formula	space group	method	net magnetic moment μ [μB per atom]
Sr3Ge2O7	P21/c	r2SCANh	0.00